* Q³ α-cristobalite SiO2(101) surface (4.9 SiOH nm⁻²), band of the torsion of OH bonded to Hf (one mode per cell) at the reacting site before the step Hf-O-H* + Hf(NMe2)4 → Hf-O-Hf(NMe2)3* + HNMe2 (earlier: HfCl4 binds at O-H and loses Cl as HCl, then H2O replaces the grafted group's Cl with OH, releasing HCl (three times)), 1.6 nm² cell: PBEsol (remark: such values missed their lab check in r2SCAN+rVV10; less sure, as it couples to atoms that were held) harmonic wavenumber 419 cm-1